Simulation summary

Within r2SCAN meta-GGA, Al2Ga3Zn5As5S5 [Pmm2] is found to have an incompressibility of 75 GPa. Within r2SCAN meta-GGA, MgNiIr [Imma] is found to have an incompressibility of 176 GPa. Within r2SCAN meta-GGA, MnNi5 intermetallic [Cmmm] is found to have an incompressibility of 197 GPa. Within r2SCAN meta-GGA, calcium lead bismuth telluride (CaPbBi2Te5) [P3m1] is found to have an incompressibility of 25 GPa.